Computed values

[HSE06 (partly with r2SCAN force constants) + T-matrix and Boltzmann transport] 4H-SiC [P63mc], Sb on C's site, 4H polytype, hexagonal (h) C site, neutral, 1 unpaired electron, 1e20 defects/cm³ (remark: the same calculation in r2SCAN missed its lab check; leaves out scattering by the defect's spin or reorientation; from a small supercell, whose images affect the defect strongly): lattice thermal conductivity at 300 K (perpendicular to c) = 155 W/(m K), lattice thermal conductivity at 300 K (along c) = 138 W/(m K)